Simulation summary

r2SCAN gives Ga2Al2GeO8 (C2/m) a Pugh ratio (K/G) of 2.01, a longitudinal sound velocity of 8.01 km/s, a transverse acoustic velocity of 4.38 km/s, an average elastic wave velocity v$_{m}$ of 4.88 km/s, a T$_{Debye}$ of 664 K and a κ$_{min}$ of 1.9 W/(m K).